DFT (PBEsol) gives Ti2AuCuSi4 [P-4m2] (at 10 GPa) a relative volume change of -5.921 %.

DFT (PBE) predicts that tetragonal BaTiO₃ [P4mm, #99] (at 2.5 GPa) has a relative volume change of -2.542 %.

rev-vdW-DF2 gives WTaSe₂Te₂ [P3m1, #156] (at 4 GPa) a relative volume change of -7.184 %.

DFT (r2SCAN) gives WC-type NbN (at 9 GPa) a relative volume change of -2.558 %.

DFT (PBE) predicts that Sc2InHf2N5 [R-3m] (at 12 GPa) has a relative volume change of -7.263 %.

r²SCAN+rVV10 gives PbGe₂C [P3m1, #156] (at 4 GPa) a relative volume change of -4.639 %.

DFT (r2SCAN) gives LaLuAl2O6 [P4/mmm] (at 7.5 GPa) a relative volume change of -3.134 %.

PBE+D3(BJ) predicts that BiSbSeTe₂ [R3m, #160] (at 6 GPa) has a relative volume change of -10.05 %.

DFT (PBE) gives NaScHf2O6 [I-42m] (at 4 GPa) a relative volume change of -2.263 %.

PBE+D3(BJ) predicts that InGaSeTe [P-6m2] (at 2 GPa) has a relative volume change of -5.726 %.

DFT (PBEsol) predicts that MoB₂ [P6₃/mmc, #194] (at 8 GPa) has a relative volume change of -2.410 %.

DFT (PBEsol) gives Si5Ge3Sn2 [R3m] (at 0.5 GPa) a relative volume change of -0.761 %.

DFT (PBEsol) predicts that InCu₃O₂ [R3̄m, #166] (at 2.5 GPa) has a relative volume change of -3.865 %.

rev-vdW-DF2 predicts that SnZnS₂ [P6̄m2, #187] (at 1 GPa) has a relative volume change of -4.704 %.

DFT (r2SCAN) gives D023 ZrAl₃ [I4/mmm, #139] (at 2 GPa) a relative volume change of -1.729 %.

DFT (PBEsol) gives RuNiSi4 [R-3m] (at 5 GPa) a relative volume change of -2.787 %.